DFT results

BLYP predicts that the (111) surface of Mo in Im-3m (8.1 Å film) has a workfunction of 3.28 eV. When the (111) surface of Mo (Im-3m) is measured, the work function is 4.36 eV (bcc, single crystal, (111) face).